Zr3MoVRuSi3 (Pm) by DFT (LDA) (remark: doubtful: it includes the strain energy of another functional's geometry) → formation energy from the elements -0.76 eV/atom
CuRh$_3$ (P$\bar{6}$m2), neutral missing Rh atom (next to 3 Cu and 9 Rh), 36-atom supercell by r2SCAN+SOC (remark: doubtful: the average over energy may be far from the value at the Fermi level itself, and can even change the other way) → mean density of states in a window of roughly ±0.4 eV centred on E$_F$ 1.411 states/eV per atom
(100)-oriented Y2MnAsO8 surface (I-4m2), film thickness 10.6 Å by DFT (LDA) → ionization potential (IP) 5.97 eV
ScTe (P63/mmc), Au substituting for Sc, 1 in 16 by DFT (r2SCAN) → mean density of states in a window of roughly ±0.4 eV centred on E$_F$ 0.641 states/eV per atom